When LiMgBN2 [I-4m2] is calculated with HSE06, the calculated maximum bandgap in the neighbourhood of the Fermi energy is 3.823 eV and the calculated E_LUMO − E_HOMO is 3.823 eV.
We ran HSE06 on a neutral W vacancy (site 1 of 8) in Ta3NbW8 [P3m1] (36-atom cell) and found that its electronic density of states near the Fermi level (within about 0.4 eV) is 0.489 states/eV per atom.
When Ga on the Al site (6-fold site) in CaY2Cu2Al7 [R-3m] (1 in 28) is calculated with MACE-MPA-0 (machine-learned potential), the substitution energy is -0.05 eV.
We ran PET-OMat-S (machine-learned potential) on CaCuCl4 [I4/mcm] and found that its average volume per atom is 23.3 Å^3/atom.